crystal, case, method, remark, result
"gallium zinc oxide (amorphous, 5 Ga per 1 Zn)", "Zn atom (neighbours O at 1.93, 2.00, 2.03 and 2.07 Å; nearest metal Ga at 2.83 Å), quenched sample no. 4, free of defects", r2SCAN, not checked against measurements; a learned potential made the glass, initial-state Zn 1s core-level binding energy shift relative to the Zn average in the defect-free film 0.08 eV
"gallium zinc oxide (amorphous, 1 Ga per 5 Zn)", "Zn atom (bonded to 4 O; 2.46 Å from the defect) at interstitial H (charge +1; as a hydroxyl; nearest metals Zn at 2.3 Å, Zn at 2.5 Å, Zn at 2.5 Å, Zn at 2.6 Å and Zn at 2.7 Å)", r2SCAN, "not checked against measurements; a learned potential made the glass; without the cell's charged background, about 0.2 eV higher per unit of positive charge; with the core hole its sign may differ", "initial-state Zn 1s core-level binding energy shift relative to the Zn average in the defect-free film 0.16 eV; ΔEB(Zn 1s, initial state) with respect to the same site in the defect-free cell 0.38 eV"
amorphous In-Ga-Zn oxide (In:Ga:Zn = 1:1:2), "Zn atom (neighbours O at 1.92, 2.12 and 2.13 Å; H at 1.72 Å; nearest metal Zn at 2.97 Å; 1.72 Å from the defect) at an O vacancy with one H 4.3 Å away (charge -1; as H on metal; the missing O was bonded to 2 In and 2 Zn; the metals nearest to the vacant site are In at 1.7 Å, Zn at 1.9 Å, Zn at 2.0 Å, Zn at 2.6 Å and Zn at 3.3 Å)", r2SCAN, "not checked against measurements; a learned potential made the glass; it may ionize in a larger cell; metals trap two of the electrons, and in HSE06 such forms are almost never as stable as charge +1; includes a lasting rearrangement of the glass; without the cell's charged background, about 0.2 eV higher per unit of positive charge; with the core hole its sign may differ", "initial-state Zn 1s core-level binding energy shift relative to the Zn average in the defect-free film 0.22 eV; ΔEB(Zn 1s, initial state) with respect to the same site in the defect-free cell 0.18 eV"
"indium zinc oxide (amorphous, 1 In per 3 Zn)", "Zn atom (bonded to 4 O; 3.53 Å from the defect) at an O vacancy (charge +2; the missing O was bonded to 1 In and 2 Zn; nearest metals Zn at 2.2 Å, In at 2.2 Å, Zn at 2.2 Å, Zn at 2.5 Å and Zn at 2.8 Å)", r2SCAN, "not checked against measurements; a learned potential made the glass; without the cell's charged background, about 0.2 eV higher per unit of positive charge; with the core hole its sign may differ", "initial-state Zn 1s core-level binding energy shift relative to the Zn average in the defect-free film 0.10 eV; ΔEB(Zn 1s, initial state) with respect to the same site in the defect-free cell -0.09 eV"
amorphous 1:3:6 indium-gallium-zinc oxide, "Zn atom (bonded to 4 O; 3.63 Å from the defect) at an O vacancy holding one H (charge +1; as H on metal; the missing O was bonded to 4 Zn; nearest metals Zn at 2.0 Å, Zn at 2.0 Å, Zn at 2.9 Å, Zn at 2.9 Å and Zn at 3.3 Å)", r2SCAN, "not checked against measurements; a learned potential made the glass; without the cell's charged background, about 0.2 eV higher per unit of positive charge; with the core hole its sign may differ", "initial-state Zn 1s core-level binding energy shift relative to the Zn average in the defect-free film 0.01 eV; ΔEB(Zn 1s, initial state) with respect to the same site in the defect-free cell 0.01 eV"
"gallium zinc oxide (amorphous, 1 Ga per 1 Zn)", "Zn atom (bonded to 3 O and 1 H; to 3 O without the defect; 1.71 Å from the defect) at interstitial H (charge -1; as H on metal; nearest metals Zn at 1.7 Å, Zn at 1.7 Å, Zn at 2.8 Å, Zn at 3.1 Å and Ga at 3.2 Å)", r2SCAN, "not checked against measurements; a learned potential made the glass; usually not the lowest form at this charge; without the cell's charged background, about 0.2 eV higher per unit of positive charge; with the core hole its sign may differ", "initial-state Zn 1s core-level binding energy shift relative to the Zn average in the defect-free film 0.28 eV; ΔEB(Zn 1s, initial state) with respect to the same site in the defect-free cell -0.34 eV"
amorphous 5:1:6 indium-gallium-zinc oxide, "Zn atom (bonded to 4 O; 3.75 Å from the defect) at an O vacancy with one H 2.7 Å away (charge -1; as H on metal; the missing O was bonded to 1 In, 1 Ga and 1 Zn; the metals nearest to the vacant site are Ga at 1.6 Å, Zn at 1.7 Å, In at 2.3 Å, Zn at 3.2 Å and Zn at 3.7 Å)", r2SCAN, "not checked against measurements; a learned potential made the glass; it may ionize in a larger cell; metals trap two of the electrons, and in HSE06 such forms are almost never as stable as charge +1; without the cell's charged background, about 0.2 eV higher per unit of positive charge; with the core hole its sign may differ", "initial-state Zn 1s core-level binding energy shift relative to the Zn average in the defect-free film 0.00 eV; ΔEB(Zn 1s, initial state) with respect to the same site in the defect-free cell -0.13 eV"
"gallium zinc oxide (amorphous, 1 Ga per 2 Zn)", "Zn atom (bonded to 4 O; 3.92 Å from the defect) at an O vacancy holding one H (charge -1; as H on metal; the missing O was bonded to 1 Ga and 3 Zn; nearest metals Zn at 1.8 Å, Zn at 1.9 Å, Ga at 2.3 Å, Zn at 2.4 Å and Zn at 3.3 Å)", r2SCAN, "not checked against measurements; a learned potential made the glass; metals trap two of the electrons, and in HSE06 such forms are almost never as stable as charge +1; includes a lasting rearrangement of the glass; without the cell's charged background, about 0.2 eV higher per unit of positive charge; with the core hole its sign may differ", "initial-state Zn 1s core-level binding energy shift relative to the Zn average in the defect-free film 0.15 eV; ΔEB(Zn 1s, initial state) with respect to the same site in the defect-free cell -0.32 eV"
amorphous In-Zn oxide (In:Zn = 1:1), "Zn atom (bonded to 4 O; 3.84 Å from the defect) at interstitial H (charge +1; as a hydroxyl; nearest metals In at 2.6 Å, In at 2.7 Å, In at 2.7 Å, In at 2.8 Å and In at 2.9 Å)", r2SCAN, "not checked against measurements; a learned potential made the glass; without the cell's charged background, about 0.2 eV higher per unit of positive charge; with the core hole its sign may differ", "initial-state Zn 1s core-level binding energy shift relative to the Zn average in the defect-free film -0.23 eV; ΔEB(Zn 1s, initial state) with respect to the same site in the defect-free cell 0.00 eV"
"gallium zinc oxide (amorphous, 2 Ga per 1 Zn)", "Zn atom (with a share of the trapped electrons; neighbours O at 1.99, 2.10 and 2.35 Å; nearest metal Ga at 2.37 Å; 3.24 Å from the defect) at an O vacancy holding one H (charge -1; as H on metal; the missing O was bonded to 2 Ga and 2 Zn; nearest metals Ga at 1.6 Å, Ga at 2.1 Å, Zn at 2.4 Å, Zn at 3.3 Å and Zn at 3.4 Å)", r2SCAN, "not checked against measurements; a learned potential made the glass; metals trap two of the electrons; includes a lasting rearrangement of the glass; without the cell's charged background, about 0.2 eV higher per unit of positive charge; with the core hole its sign may differ", "initial-state Zn 1s core-level binding energy shift relative to the Zn average in the defect-free film 0.72 eV; ΔEB(Zn 1s, initial state) with respect to the same site in the defect-free cell 0.36 eV"
"indium zinc oxide (amorphous, 1 In per 2 Zn)", "Zn atom (bonded to 4 O; 3.11 Å from the defect) at interstitial H (charge -1; as H on metal; nearest metals Zn at 1.6 Å, In at 2.2 Å, Zn at 2.4 Å, In at 3.1 Å and Zn at 3.1 Å)", r2SCAN, "not checked against measurements; a learned potential made the glass; usually not the lowest form at this charge; without the cell's charged background, about 0.2 eV higher per unit of positive charge; with the core hole its sign may differ", "initial-state Zn 1s core-level binding energy shift relative to the Zn average in the defect-free film 0.19 eV; ΔEB(Zn 1s, initial state) with respect to the same site in the defect-free cell 0.05 eV"
amorphous In-Ga-Zn oxide (In:Ga:Zn = 2:1:2), "Zn atom (bonded to 4 O; 3.53 Å from the defect) at an O vacancy holding one H (charge -1; as H on metal; the missing O was bonded to 2 In and 2 Zn; nearest metals In at 2.0 Å, Zn at 2.0 Å, In at 2.1 Å, Zn at 2.3 Å and Ga at 3.4 Å)", r2SCAN, "not checked against measurements; a learned potential made the glass; it may ionize in a larger cell; metals trap two of the electrons, and in HSE06 such forms are almost never as stable as charge +1; without the cell's charged background, about 0.2 eV higher per unit of positive charge; with the core hole its sign may differ", "initial-state Zn 1s core-level binding energy shift relative to the Zn average in the defect-free film -0.16 eV; ΔEB(Zn 1s, initial state) with respect to the same site in the defect-free cell 0.00 eV"
"indium zinc oxide (amorphous, 1 In per 5 Zn)", "Zn atom (bonded to 4 O; to 5 O without the defect; 2.57 Å from the defect) at an O vacancy (charge +2; the missing O was bonded to 4 Zn; nearest metals Zn at 2.2 Å, Zn at 2.2 Å, Zn at 2.3 Å, Zn at 2.6 Å and In at 2.9 Å)", r2SCAN, "not checked against measurements; a learned potential made the glass; without the cell's charged background, about 0.2 eV higher per unit of positive charge; with the core hole its sign may differ", "initial-state Zn 1s core-level binding energy shift relative to the Zn average in the defect-free film 0.14 eV; ΔEB(Zn 1s, initial state) with respect to the same site in the defect-free cell 0.13 eV"
amorphous 1:1:4 indium-gallium-zinc oxide, "Zn atom (bonded to 4 O; 2.81 Å from the defect) at interstitial H (charge -1; as a hydroxyl; nearest metals Zn at 2.5 Å, Zn at 2.5 Å, In at 2.7 Å, Zn at 2.7 Å and Zn at 2.8 Å)", r2SCAN, "not checked against measurements; a learned potential made the glass; metals trap two of the electrons, and in HSE06 such forms are almost never as stable as charge +1; includes a lasting rearrangement of the glass; without the cell's charged background, about 0.2 eV higher per unit of positive charge; with the core hole its sign may differ", "initial-state Zn 1s core-level binding energy shift relative to the Zn average in the defect-free film -0.16 eV; ΔEB(Zn 1s, initial state) with respect to the same site in the defect-free cell -0.33 eV"
"indium zinc oxide (amorphous, 5 In per 1 Zn)", "Zn atom (bonded to 3 O; to 4 O without the defect; 2.51 Å from the defect) at interstitial H (charge -1; as a hydroxyl; nearest metals Zn at 2.4 Å, Zn at 2.4 Å, Zn at 2.5 Å, In at 2.5 Å and In at 3.1 Å)", r2SCAN, "not checked against measurements; a learned potential made the glass; metals trap two of the electrons, and in HSE06 such forms are almost never as stable as charge +1; includes a lasting rearrangement of the glass; without the cell's charged background, about 0.2 eV higher per unit of positive charge; with the core hole its sign may differ", "initial-state Zn 1s core-level binding energy shift relative to the Zn average in the defect-free film 0.86 eV; ΔEB(Zn 1s, initial state) with respect to the same site in the defect-free cell 0.64 eV"
amorphous 1:4:1 indium-gallium-zinc oxide, "Zn atom (bonded to 4 O; to 5 O without the defect; 2.20 Å from the defect) at an O vacancy (charge 0; the missing O was bonded to 1 In, 1 Ga and 1 Zn; nearest metals Ga at 1.5 Å, In at 1.6 Å, Zn at 2.2 Å, Ga at 3.3 Å and Ga at 3.6 Å)", r2SCAN, not checked against measurements; a learned potential made the glass; with the core hole its sign may differ, "initial-state Zn 1s core-level binding energy shift relative to the Zn average in the defect-free film 0.49 eV; ΔEB(Zn 1s, initial state) with respect to the same site in the defect-free cell 0.60 eV"
amorphous InGaZnO4, "Zn atom (bonded to 4 O; 2.23 Å from the defect) at an O vacancy with one H 4.2 Å away (charge -1; as H on metal; the missing O was bonded to 2 In, 1 Ga and 1 Zn; the metals nearest to the vacant site are In at 1.6 Å, In at 2.0 Å, Zn at 2.2 Å, Ga at 3.3 Å and Ga at 3.4 Å)", r2SCAN, "not checked against measurements; a learned potential made the glass; metals trap two of the electrons, and in HSE06 such forms are almost never as stable as charge +1; without the cell's charged background, about 0.2 eV higher per unit of positive charge; with the core hole its sign may differ", "initial-state Zn 1s core-level binding energy shift relative to the Zn average in the defect-free film 0.05 eV; ΔEB(Zn 1s, initial state) with respect to the same site in the defect-free cell 0.27 eV"
amorphous 2:1:3 indium-gallium-zinc oxide, "Zn atom (bonded to 4 O; to 5 O without the defect; 3.64 Å from the defect) at interstitial H (charge -1; as H on metal; nearest metals Zn at 1.7 Å, Zn at 1.8 Å, Zn at 1.9 Å, Ga at 3.5 Å and In at 3.5 Å)", r2SCAN, "not checked against measurements; a learned potential made the glass; usually not the lowest form at this charge; includes a lasting rearrangement of the glass; without the cell's charged background, about 0.2 eV higher per unit of positive charge; with the core hole its sign may differ", "initial-state Zn 1s core-level binding energy shift relative to the Zn average in the defect-free film 0.01 eV; ΔEB(Zn 1s, initial state) with respect to the same site in the defect-free cell 0.10 eV"